{"formula": "Ta₂NbN₃", "sg": "P6̄2m", "case": "Bi(Nb), 1 in 6", "xc": "PBEsol", "N(E) within ~0.4 eV of E_F [states/eV per atom]": 0.141}
{"formula": "Cu₂AlInSn₂O₈", "sg": "C2/m", "xc": "LDA", "average volume per atom [A^3/atom]": 11.6}
{"formula": "rutile-type RhO₂", "case": "N(O), 1 in 16", "xc": "r2SCAN", "cell length a [Å]": 4.493, "lattice parameter c [Å]": 3.089, "⟨d_NN⟩ (dopant site, 3-fold coordination) [Å]": 1.895, "change in average atomic volume [%]": 0.138}
{"formula": "Hf₄SiGe₃O₁₆", "sg": "P4̄3m", "xc": "PBE", "E_form [eV atom⁻¹]": -2.64}